Simulation summary

At the vdW-DF-cx level, a (100) slab of TiCu (around 8 angstroms thick, outermost copper swapped out for silver) shows a DOS within ~0.2 eV of EF of 1.040 states/eV per atom. At the PBEsol level, a (001) slab of tin (Sn) (with a thickness of about 9 Å) shows a DOS within ~0.2 eV of EF of 0.548 states/eV per atom. According to rev-vdW-DF2, WGeSi(110) surface [I4mm] (9.2 Å thin film) has a DOS within ~0.2 eV of EF of 0.612 states/eV per atom. According to PBE, eta-AuSn4 [Ccce] has a DOS within ~0.2 eV of EF of 0.427 states/eV per atom.